formula  symmetry  method  interband ε2 (3 eV)  interband ε2 (5 eV)
CuAg5Zn2  Amm2, #38  DFT-r2SCAN  4.1  4.0